First-principles data

CrLiF₄ [P2₁/c, no. 14] by r2SCAN+U -> ⟨μ_spin(Cr)⟩ including induced moments 3 μ_B